We ran ωB97M-V//PBE0-D3(BJ) on the gas-phase reaction Ru(CO)4(PF3) → Ru(CO)4 + PF3 (remark: this method missed its lab check) and found that its ΔG (700 K, 1 bar) is 18 kJ mol⁻¹.
When the gas-phase reaction AlH2Me → AlH + CH4 is calculated with ωB97M-V//PBE0-D3(BJ) (remark: not checked against measurements), the ΔG (700 K, 1 bar) is 36 kJ mol⁻¹.